monoclinic Pd3Ag2Se2 [C2/m] by r2SCAN meta-GGA => permittivity at 633 nm (ε1) -1.9, permittivity at 633 nm (ε2) 14
orthorhombic SrMg2Pd [Cmcm] by r2SCAN meta-GGA => permittivity at 633 nm (ε1) -10, permittivity at 633 nm (ε2) 7.7
MgMnCu4In2 [P4/mmm] by r2SCAN meta-GGA => permittivity at 633 nm (ε1) -2.4, permittivity at 633 nm (ε2) 18
cubic CaTi2Al20 [Fd-3m] by r2SCAN meta-GGA => permittivity at 633 nm (ε1) -19, permittivity at 633 nm (ε2) 34
tetragonal MgPd2Al2 [P4/mbm] by r2SCAN meta-GGA => permittivity at 633 nm (ε1) -5.9, permittivity at 633 nm (ε2) 17
monoclinic Ca2YScS4 [P2/m] by r2SCAN meta-GGA => permittivity at 633 nm (ε1) -0.92, permittivity at 633 nm (ε2) 2.1
orthorhombic La4Ni3Ir [Pmm2] by r2SCAN meta-GGA => permittivity at 633 nm (ε1) -0.47, permittivity at 633 nm (ε2) 24
monoclinic La2YZrAs4 [P2/m] by r²SCAN+rVV10 => permittivity at 633 nm (ε1) 11, permittivity at 633 nm (ε2) 11
hexagonal ScNi6Ge4 [P-6m2] by r2SCAN meta-GGA => permittivity at 633 nm (ε1) 1.2, permittivity at 633 nm (ε2) 22
rhombohedral Ca2Y2Pt3 [R-3m] by r2SCAN meta-GGA => permittivity at 633 nm (ε1) 0.11, permittivity at 633 nm (ε2) 15
tetragonal Pb3SnSe4 [P4/mmm] by r²SCAN+rVV10 => permittivity at 633 nm (ε1) 26, permittivity at 633 nm (ε2) 18
orthorhombic CuAgAu2 [Pmm2] by r2SCAN meta-GGA => permittivity at 633 nm (ε1) -11, permittivity at 633 nm (ε2) 7.4
trigonal RhPd2Al3 [P-3m1] by r2SCAN meta-GGA => permittivity at 633 nm (ε1) -5.1, permittivity at 633 nm (ε2) 5.7
tetragonal Y2Pt4Ga3Al [P-4m2] by r2SCAN meta-GGA => permittivity at 633 nm (ε1) -6.4, permittivity at 633 nm (ε2) 13
orthorhombic YMg7Ag5 [Imm2] by r2SCAN meta-GGA => permittivity at 633 nm (ε1) -13, permittivity at 633 nm (ε2) 8.4
Ca2InSbN [P4/mmm] by r2SCAN meta-GGA => permittivity at 633 nm (ε1) 15, permittivity at 633 nm (ε2) 11